Computed values

We ran r²SCAN on RaPd$_{2}$Ge (R$\bar{3}$m) and found that its cell volume per atom is 24.4 Å3/atom.
We ran r²SCAN on YScTe$_{2}$ (R$\bar{3}$m) and found that its cell volume per atom is 27.4 Å3/atom.